Calculated properties

- Ba2ZnF6 (P-3m1): DFT-r2SCAN static dielectric constant 13.2
- ordered Cs0.5K1.5Se (P-4m2, #115): DFT-PBEsol static dielectric constant 6.8
- Zn3HgS3Se (Amm2, #38): DFT-PBEsol (remark: doubtful) static dielectric constant 11.7
- potassium silver oxide KAgO2 (C2/c, #15): DFT-r2SCAN static dielectric constant 6.2